First-principles data

| crystal | symmetry | functional | remark | result |
|---|---|---|---|---|
| Ba1 Ra1 Te6 | P-4 | PBEsol+SOC | - | hole mass (harmonic mean over directions) 0.465 m_e; shear modulus (Hill average) 20.37 GPa; Young's modulus (Hill average) 50.18 GPa; highest zone-centre vibration of the computed cell 142.5 cm⁻¹; energy of mixing from RaTe3 and BaTe3 in the P-421m structure 0.289 meV/atom; Poisson's ratio (Hill average) 0.232 |
| Br2 Cd1 Cl1 K1 | P2_1/m | r2SCAN+D3(BJ)-ATM | doubtful | hole mass (harmonic mean over directions) 2.814 m_e |
| As1 Bi2 H3 Sr3 Zn3 | R3 | r2SCAN+SOC | - | hole mass (harmonic mean over directions) 0.101 m_e; energy of mixing from SrZnBiH and SrZnAsH in the P3m1 structure 6.905 meV/atom |
| Ag1 Ba2 Sb1 | R3m | DFT (r2SCAN) | - | hole mass (harmonic mean over directions) 0.929 m_e |
| Be1 Mg3 S2 Se2 | R3m | DFT (PBEsol) | - | hole mass (harmonic mean over directions) 0.620 m_e; shear modulus (Hill average) 19.04 GPa; Young's modulus (Hill average) 51.44 GPa; elastic constant C11 86.47 GPa; elastic constant C12 41.38 GPa |
| Al5 In1 P6 | R3 | DFT (PBEsol) | - | hole mass (harmonic mean over directions) 0.400 m_e; shear modulus (Hill average) 41.70 GPa; Young's modulus (Hill average) 107.2 GPa; elastic constant C11 144.2 GPa; elastic constant C12 58.72 GPa |
| Ag1 Na1 Si1 Te4 Zn1 | I-4 | DFT (r2SCAN) | doubtful | hole mass (harmonic mean over directions) 0.335 m_e |
| AgAlSTe | I212121 | DFT (LDA) | - | hole mass (harmonic mean over directions) 0.506 m_e |
| Cu1 Li1 P2 | C2/m | r2SCAN-L | doubtful: the gap is so narrow that the bands may be inverted | hole mass (harmonic mean over directions) 0.476 m_e |
| BaSr3Ca2O6 | C2/m | HLE17 | doubtful | hole mass (harmonic mean over directions) 1.042 m_e |
| K3 Na1 Se2 | P-4m2 | MGGAC | doubtful | hole mass (harmonic mean over directions) 3.596 m_e |
| Cd1 O4 Zn3 | P-4m2 | BLYP | - | hole mass (harmonic mean over directions) 0.276 m_e; shear modulus (Hill average) 29.55 GPa; Young's modulus (Hill average) 81.73 GPa; elastic constant C11 186.9 GPa; elastic constant C12 64.36 GPa |
| O4 Zn2 Zr1 | Fd-3m | r2SCAN+rVV10 | doubtful | hole mass (harmonic mean over directions) 1.266 m_e |
| Hg3 Mg1 S4 | P-4m2 | GLLB-SC | - | hole mass (harmonic mean over directions) 0.275 m_e |
| Be2 Mg1 Se4 Zn1 | I-4 | DFT (LDA) | - | hole mass (harmonic mean over directions) 0.365 m_e; shear modulus (Hill average) 33.96 GPa; Young's modulus (Hill average) 87.85 GPa; highest zone-centre vibration of the computed cell 527.9 cm⁻¹; energy of mixing from MgBeSe2 and ZnBeSe2 in the I-42d structure 7.321 meV/atom; Poisson's ratio (Hill average) 0.294 |
| Al1 Ga1 In2 S2 Se1 Te1 | Pm | DFT (LDA) | - | hole mass (harmonic mean over directions) 0.481 m_e; energy of mixing from In2Ga2S2TeSe and In2Al2S2TeSe in the Pm structure -3.348 meV/atom |